Relaxed structures from a DFT study of interstitial Be at the As core of the 30° Shockley partial in BAs (F-43m)

They can include metastable forms and reference structures, such as a clean host or a free molecule. Learned potentials proposed many of the starting structures, and made any amorphous part.

The defect in the dipole's cell (As288B288Be, charge +2), relaxed in r2SCAN:
577
Lattice="18.0959 -16.6167 0.8433 17.1672 16.6167 -0.6945 0 0 13.5337" pbc="T T T"
As 10.557 7.957 -0.264
B 12.533 8.639 -0.167
B 24.258 8.633 -0.212
B 14.582 3.108 -0.055
As 14.533 5.179 -0.111
As 20.4 5.176 -0.092
B 16.488 5.867 -0.091
B 22.338 5.873 -0.138
As 16.468 7.938 -0.104
As 22.319 7.933 -0.147
B 18.423 8.623 -0.1
As 12.548 10.723 -0.147
As 18.426 10.694 -0.077
B 14.526 11.399 -0.085
B 20.378 11.379 -0.097
As 18.51 2.413 -0.018
B 20.445 3.108 -0.046
As 20.401 13.45 -0.042
As 14.572 13.474 -0.017
B 16.548 14.167 0.007
As 16.664 -0.352 0.089
B 12.8 0.332 0.079
B 18.593 0.342 0.067
B 22.654 -2.407 0.222
As 10.908 -0.389 0.157
B 10.938 -2.474 0.258
As 24.709 -5.847 0.379
B 9.051 -5.306 0.401
As 9.053 -3.287 0.397
As 26.688 -3.014 0.421
As 7.09 -5.941 0.498
B 26.683 -5.127 0.471
B 5.175 -2.479 0.606
As 5.223 -0.377 0.74
B 28.709 -2.373 0.774
B 3.342 0.35 0.826
As 34.773 -0.356 0.97
B 32.857 0.353 1.017
As 3.539 2.433 1.006
B 5.54 3.117 1.081
As 28.855 -0.295 1.155
As 5.589 5.195 1.153
B 29.115 3.184 1.295
As 29.138 5.232 1.323
B 7.572 5.866 1.315
B 25.252 5.909 1.443
B 9.567 8.668 1.39
As 9.652 2.364 1.508
As 27.181 2.521 1.487
As 11.569 5.174 1.497
As 23.322 5.191 1.54
As 13.521 7.948 1.541
As 25.239 7.956 1.45
As 21.436 2.42 1.646
B 11.609 3.095 1.568
B 23.361 3.125 1.583
As 17.474 5.174 1.611
B 13.534 5.87 1.559
B 19.42 5.863 1.599
As 19.398 7.93 1.587
B 15.487 8.631 1.583
B 21.344 8.617 1.557
As 15.496 10.706 1.608
As 21.342 10.679 1.575
B 17.46 11.392 1.625
As 8.094 -0.569 1.749
B 21.533 0.348 1.728
As 15.576 2.412 1.664
B 17.521 3.105 1.661
As 17.497 13.465 1.687
B 19.456 14.158 1.676
B 17.746 -13.472 1.844
As 13.749 -0.362 1.806
As 19.601 -0.348 1.761
As 25.398 -0.294 1.752
B 9.901 0.312 1.813
B 15.678 0.342 1.772
As 15.789 -14.173 1.853
As 17.791 -11.4 1.905
B 19.752 -10.707 1.922
As 19.772 -8.632 1.948
B 15.862 -7.943 1.945
As 15.848 -5.876 1.934
B 17.793 -5.182 1.922
As 17.751 -3.112 1.873
B 13.838 -2.433 1.888
B 19.695 -2.419 1.87
B 13.912 -10.698 1.958
As 13.917 -8.636 1.976
B 21.735 -7.943 1.99
As 21.734 -5.865 1.972
B 11.944 -5.212 1.992
B 23.696 -5.169 2.034
As 11.914 -3.144 1.952
As 23.666 -3.089 1.964
B 25.62 -2.356 2.021
As 25.694 -8.652 2.137
B 10.022 -7.984 2.078
As 10.015 -5.935 2.085
B 8.068 -2.574 2.079
As 27.679 -5.849 2.207
B 6.118 -5.26 2.213
As 6.129 -3.208 2.248
B 27.168 0.569 2.174
B 29.667 -5.19 2.376
As 29.707 -3.11 2.45
B 6.346 0.312 2.407
B 31.712 -2.439 2.526
As 2.38 -0.364 2.499
B 0.464 0.349 2.549
As 31.905 -0.354 2.695
B 30.028 0.349 2.775
As 6.551 2.382 2.757
As 30.08 2.452 2.928
As 8.581 5.145 3.044
B 28.168 5.92 3.035
B 8.566 3.038 3.095
B 26.208 3.285 3.139
As 26.207 5.288 3.132
B 10.557 5.862 3.15
As 10.557 7.959 3.115
B 22.345 5.871 3.244
As 22.322 7.932 3.235
B 12.533 8.642 3.217
B 24.266 8.622 3.171
As 12.546 10.727 3.239
As 12.619 2.401 3.308
As 24.326 2.457 3.278
B 14.574 3.105 3.333
B 20.453 3.106 3.336
As 14.53 5.177 3.27
As 20.405 5.175 3.29
B 16.487 5.866 3.292
As 16.468 7.938 3.278
B 18.424 8.624 3.283
As 18.429 10.695 3.305
B 14.523 11.401 3.303
B 20.383 11.381 3.285
As 20.414 13.453 3.337
B 18.615 0.343 3.446
B 24.362 0.367 3.391
As 18.517 2.413 3.363
As 14.565 13.476 3.373
B 16.54 14.167 3.396
As 18.696 -14.177 3.523
B 20.669 -13.473 3.543
As 16.682 -0.351 3.468
As 22.477 -0.336 3.459
B 12.742 0.333 3.484
B 14.848 -13.464 3.574
As 14.877 -11.396 3.628
As 20.723 -11.401 3.612
B 16.826 -10.704 3.608
As 16.837 -8.634 3.632
B 18.79 -7.942 3.635
As 18.78 -5.871 3.623
B 14.867 -5.19 3.626
B 20.734 -5.182 3.644
As 14.827 -3.122 3.58
As 20.693 -3.11 3.588
B 10.924 -2.46 3.647
B 16.762 -2.422 3.553
B 22.64 -2.406 3.61
As 10.81 -0.392 3.558
B 22.697 -10.713 3.666
As 11.003 -8.653 3.744
As 22.726 -8.631 3.695
B 12.942 -7.951 3.68
As 12.93 -5.891 3.671
B 24.699 -7.942 3.789
As 24.711 -5.847 3.76
B 9.027 -5.244 3.79
B 26.688 -5.133 3.85
As 9.015 -3.178 3.787
As 26.702 -3.028 3.798
As 7.089 -5.939 3.881
B 5.203 -2.488 3.985
B 27.229 0.564 3.998
B 28.737 -2.39 4.136
As 5.335 -0.401 4.088
B 3.411 0.338 4.179
As 34.748 -0.356 4.379
As 28.987 -0.318 4.416
B 32.827 0.352 4.431
As 3.545 2.425 4.374
B 5.535 3.117 4.423
As 5.587 5.194 4.516
B 29.134 3.192 4.645
As 27.213 2.513 4.717
As 29.144 5.237 4.696
B 7.559 5.874 4.664
B 9.568 8.669 4.771
As 9.623 2.357 4.892
As 11.572 5.17 4.874
As 23.32 5.193 4.933
B 13.539 5.868 4.942
B 25.25 5.912 4.855
As 13.522 7.946 4.922
As 25.239 7.958 4.853
B 21.343 8.615 4.939
As 25.525 -0.279 5.012
As 15.584 2.412 5.042
As 21.431 2.42 5.038
B 11.599 3.089 4.959
B 17.526 3.105 5.041
B 23.355 3.128 4.974
As 17.475 5.174 4.992
B 19.421 5.863 4.981
As 19.397 7.929 4.969
B 15.489 8.629 4.966
As 15.499 10.704 4.99
As 21.338 10.675 4.96
B 17.463 11.39 5.007
B 15.69 0.342 5.141
B 21.513 0.348 5.137
As 17.503 13.464 5.066
B 19.464 14.157 5.055
As 15.783 -14.174 5.246
B 17.744 -13.471 5.233
As 13.768 -0.362 5.168
As 19.589 -0.349 5.164
As 17.788 -11.4 5.291
B 13.916 -10.695 5.337
B 19.749 -10.704 5.302
As 19.771 -8.63 5.331
B 15.863 -7.942 5.329
As 15.848 -5.876 5.319
B 17.793 -5.183 5.307
As 11.919 -3.148 5.326
As 17.75 -3.113 5.259
As 23.68 -3.078 5.343
B 13.842 -2.434 5.265
B 19.692 -2.42 5.257
B 9.793 0.299 5.255
As 13.919 -8.635 5.359
B 21.736 -7.94 5.369
As 10.018 -5.938 5.448
As 21.737 -5.86 5.355
B 11.946 -5.214 5.369
B 23.704 -5.164 5.415
B 25.645 -2.344 5.384
As 25.693 -8.643 5.514
B 10.023 -7.986 5.45
B 8.043 -2.575 5.544
As 27.676 -5.845 5.593
B 6.113 -5.268 5.6
As 6.114 -3.22 5.647
B 29.661 -5.184 5.765
As 29.694 -3.099 5.845
B 6.228 0.298 5.846
B 31.692 -2.433 5.918
As 8.038 -0.575 5.907
As 2.411 -0.365 5.859
B 0.495 0.349 5.915
As 31.806 -0.341 6.109
As 6.491 2.362 6.114
B 29.857 0.383 6.198
As 30.031 2.465 6.318
As 8.607 5.202 6.386
B 28.173 5.908 6.417
B 8.556 3.031 6.494
B 26.269 3.114 6.51
As 26.242 5.197 6.508
B 10.596 5.87 6.54
As 10.562 7.967 6.497
B 22.338 5.872 6.629
As 22.319 7.933 6.619
B 12.541 8.641 6.599
B 24.258 8.632 6.555
As 12.549 10.725 6.619
B 24.512 0.38 6.739
As 12.643 2.401 6.684
As 18.512 2.412 6.747
As 24.349 2.439 6.653
B 14.589 3.108 6.711
B 20.446 3.108 6.721
As 14.537 5.179 6.653
As 20.4 5.176 6.674
B 16.491 5.867 6.676
As 16.469 7.938 6.662
B 18.424 8.623 6.667
As 18.426 10.693 6.69
B 14.528 11.4 6.682
B 20.378 11.376 6.67
As 20.399 13.447 6.725
As 14.572 13.475 6.749
As 22.558 -0.337 6.819
B 12.803 0.331 6.846
B 18.594 0.341 6.834
B 16.548 14.166 6.774
As 18.707 -14.178 6.905
B 20.683 -13.475 6.921
B 16.756 -2.423 6.938
As 10.912 -0.395 6.918
As 16.665 -0.353 6.855
B 14.824 -13.47 6.961
As 14.868 -11.399 7.013
As 20.719 -11.402 6.992
B 16.822 -10.706 6.993
B 22.69 -10.711 7.023
As 16.836 -8.635 7.016
B 18.791 -7.942 7.019
As 18.782 -5.87 7.006
B 14.863 -5.19 7.01
B 20.738 -5.179 7.027
As 14.822 -3.122 6.965
As 20.7 -3.105 6.969
B 10.939 -2.479 7.024
B 22.654 -2.406 6.99
As 10.997 -8.654 7.128
As 22.724 -8.627 7.077
B 12.939 -7.955 7.064
As 12.925 -5.892 7.055
As 24.709 -5.847 7.147
B 24.7 -7.95 7.172
B 9.051 -5.31 7.168
B 26.683 -5.128 7.237
As 9.054 -3.292 7.163
As 26.687 -3.014 7.188
As 7.09 -5.943 7.264
B 5.174 -2.49 7.373
B 28.709 -2.374 7.541
As 5.218 -0.39 7.504
B 3.341 0.345 7.594
As 34.772 -0.357 7.738
B 32.857 0.353 7.784
As 3.523 2.43 7.776
B 5.539 3.107 7.831
As 28.854 -0.295 7.921
As 5.53 5.23 7.915
Be 7.522 3.826 8.033
B 29.114 3.184 8.062
As 29.137 5.232 8.09
B 7.581 5.866 8.079
B 25.252 5.909 8.21
As 25.239 7.956 8.217
B 9.574 8.662 8.158
As 9.704 2.335 8.296
As 27.181 2.521 8.253
B 11.643 3.103 8.335
B 23.361 3.125 8.349
As 11.586 5.176 8.265
As 23.322 5.191 8.307
B 13.548 5.873 8.326
As 13.525 7.951 8.308
B 21.345 8.616 8.324
As 21.341 10.678 8.343
As 15.582 2.411 8.43
As 21.436 2.42 8.413
B 17.525 3.105 8.427
As 17.475 5.174 8.378
B 19.421 5.863 8.366
As 19.398 7.93 8.354
B 15.491 8.632 8.35
As 15.497 10.707 8.375
B 17.461 11.392 8.392
B 19.457 14.158 8.444
As 8.095 -0.583 8.507
As 19.601 -0.349 8.528
As 25.398 -0.294 8.519
B 15.681 0.341 8.538
B 21.533 0.349 8.495
As 17.498 13.466 8.454
As 15.789 -14.173 8.621
B 17.747 -13.471 8.611
As 17.751 -3.113 8.64
B 19.695 -2.42 8.637
As 13.752 -0.364 8.572
B 9.907 0.281 8.584
As 17.791 -11.4 8.673
B 13.912 -10.698 8.725
B 19.753 -10.706 8.689
As 13.917 -8.636 8.743
As 19.771 -8.632 8.715
B 15.862 -7.943 8.712
As 15.848 -5.876 8.701
As 21.733 -5.865 8.74
B 17.794 -5.183 8.689
As 11.915 -3.148 8.718
As 23.666 -3.089 8.731
B 13.839 -2.435 8.654
B 10.022 -7.984 8.845
B 21.735 -7.945 8.757
B 11.944 -5.214 8.758
B 23.697 -5.17 8.802
B 8.069 -2.584 8.846
B 25.62 -2.357 8.788
As 25.692 -8.638 8.908
As 10.016 -5.936 8.852
B 27.168 0.569 8.94
As 27.677 -5.848 8.974
B 6.118 -5.263 8.98
As 6.129 -3.212 9.017
B 29.668 -5.193 9.143
As 29.706 -3.111 9.217
B 6.344 0.279 9.164
B 31.711 -2.44 9.293
As 2.38 -0.364 9.271
B 0.464 0.349 9.316
As 31.904 -0.355 9.462
B 30.027 0.349 9.542
As 6.538 2.333 9.588
As 30.08 2.452 9.694
B 28.168 5.92 9.803
B 8.605 3.024 9.879
B 26.208 3.284 9.906
As 8.612 5.163 9.873
As 26.207 5.288 9.899
B 10.593 5.868 9.919
As 10.562 7.965 9.888
B 24.266 8.622 9.938
As 24.326 2.457 10.045
As 14.534 5.178 10.04
B 22.345 5.871 10.012
As 16.469 7.938 10.046
As 22.322 7.932 10.003
B 12.539 8.643 9.985
As 12.547 10.728 10.007
As 12.633 2.398 10.082
As 18.518 2.413 10.13
B 14.584 3.105 10.098
B 20.453 3.106 10.103
As 20.405 5.175 10.057
B 16.489 5.866 10.06
B 18.425 8.624 10.05
As 18.429 10.696 10.072
B 14.524 11.401 10.07
B 20.384 11.381 10.053
As 14.565 13.477 10.14
As 20.415 13.453 10.106
As 16.683 -0.352 10.235
As 22.477 -0.336 10.226
B 12.745 0.329 10.25
B 18.615 0.343 10.213
B 24.361 0.367 10.158
B 16.54 14.167 10.164
As 18.696 -14.177 10.291
B 14.847 -13.464 10.341
B 20.674 -13.472 10.322
As 14.828 -3.122 10.348
B 16.762 -2.422 10.32
As 10.817 -0.403 10.334
As 14.877 -11.396 10.395
As 20.717 -11.4 10.386
B 16.826 -10.704 10.376
As 16.837 -8.634 10.399
B 12.942 -7.952 10.447
B 18.791 -7.943 10.404
As 12.93 -5.891 10.438
As 18.78 -5.871 10.391
B 14.867 -5.19 10.393
B 20.734 -5.182 10.412
As 20.693 -3.11 10.355
B 10.926 -2.467 10.413
B 22.64 -2.406 10.377
B 22.692 -10.71 10.472
As 11.003 -8.653 10.512
As 22.724 -8.626 10.469
As 24.712 -5.848 10.527
B 24.7 -7.95 10.57
As 7.089 -5.939 10.649
B 9.027 -5.245 10.557
B 26.689 -5.135 10.619
As 9.015 -3.179 10.558
As 26.702 -3.028 10.565
B 5.205 -2.488 10.754
B 27.229 0.564 10.764
B 28.737 -2.391 10.903
As 5.334 -0.4 10.872
B 3.41 0.34 10.949
As 34.748 -0.356 11.147
As 28.987 -0.318 11.182
B 32.827 0.352 11.197
As 3.548 2.427 11.154
B 5.54 3.122 11.249
As 5.591 5.196 11.311
B 29.133 3.192 11.412
As 27.213 2.513 11.484
As 29.144 5.237 11.463
B 7.565 5.867 11.488
B 9.569 8.667 11.545
B 25.25 5.912 11.622
As 25.239 7.958 11.62
As 9.637 2.351 11.686
B 11.606 3.087 11.721
B 23.355 3.128 11.741
As 11.571 5.169 11.657
As 23.32 5.193 11.7
B 13.538 5.868 11.711
B 19.421 5.863 11.748
As 13.522 7.946 11.692
As 19.398 7.929 11.737
B 15.489 8.629 11.733
B 21.343 8.615 11.707
As 21.339 10.676 11.728
As 25.525 -0.28 11.779
As 15.584 2.412 11.812
As 21.431 2.42 11.805
B 17.525 3.105 11.809
As 17.475 5.174 11.76
As 15.499 10.704 11.757
B 17.463 11.39 11.774
As 17.503 13.464 11.833
B 19.463 14.158 11.822
As 13.769 -0.363 11.938
As 19.589 -0.349 11.931
B 15.69 0.341 11.908
B 21.513 0.348 11.904
As 15.782 -14.173 12.012
B 17.743 -13.471 12.002
As 17.749 -3.113 12.026
B 13.842 -2.434 12.032
B 19.692 -2.42 12.024
B 9.795 0.292 12.017
As 17.789 -11.399 12.059
B 13.916 -10.695 12.104
B 19.75 -10.704 12.08
As 13.919 -8.634 12.127
As 19.772 -8.63 12.101
B 15.863 -7.942 12.096
B 21.736 -7.94 12.146
As 15.848 -5.875 12.086
As 21.737 -5.861 12.123
B 11.946 -5.214 12.136
B 17.793 -5.183 12.074
As 11.919 -3.148 12.096
As 23.68 -3.079 12.109
B 10.023 -7.985 12.217
As 10.017 -5.938 12.217
B 23.704 -5.165 12.183
B 25.645 -2.345 12.151
As 25.695 -8.648 12.293
B 8.042 -2.568 12.313
As 27.676 -5.846 12.362
B 6.113 -5.265 12.368
As 6.116 -3.216 12.417
B 29.661 -5.185 12.533
As 29.694 -3.099 12.613
As 2.411 -0.365 12.63
B 6.234 0.331 12.618
B 31.692 -2.433 12.685
As 8.034 -0.565 12.68
B 0.496 0.35 12.681
As 31.806 -0.341 12.876
As 6.527 2.393 12.938
B 29.857 0.383 12.965
As 30.031 2.465 13.084
As 8.577 5.145 13.217
B 28.173 5.908 13.184
B 8.561 3.04 13.258
B 26.27 3.115 13.277
As 26.242 5.197 13.275
B 10.556 5.861 13.305
As 24.349 2.439 13.42
B 24.512 0.38 13.506
As 12.634 2.402 13.459
As 22.559 -0.337 13.586
As 18.707 -14.176 13.671
B 14.824 -13.47 13.728
B 20.679 -13.475 13.698
As 14.822 -3.121 13.732
As 20.7 -3.105 13.736
B 16.756 -2.423 13.705
As 14.868 -11.399 13.78
As 20.728 -11.402 13.765
B 16.821 -10.706 13.76
B 22.701 -10.717 13.832
As 16.836 -8.635 13.783
As 22.728 -8.633 13.85
B 12.939 -7.954 13.831
B 18.79 -7.942 13.788
As 12.924 -5.891 13.823
As 18.782 -5.87 13.774
B 14.862 -5.19 13.777
B 20.738 -5.179 13.795
As 10.997 -8.653 13.895
B 24.701 -7.945 13.949
